{"compound": "As₄La₆P", "space_group": "Cmcm, no. 63", "method": "r2SCAN+rVV10", "saturation magnetic polarisation Js [T]": 0.029, "spin polarisation at the Fermi level [%]": -2}
{"compound": "F₈In₂MoRb", "space_group": "C2/m, no. 12", "method": "r2SCAN+U", "saturation magnetic polarisation Js [T]": 0.17}